Simulation summary

r2SCAN with spin–orbit coupling run on YBaF₅ in P4/mmm finished: band gap E_g including spin-orbit coupling (r2SCAN) = 7.38 eV
r2SCAN with spin–orbit coupling run on AsS₅Cl in P1 finished: band gap E_g including spin-orbit coupling (r2SCAN) = 2.19 eV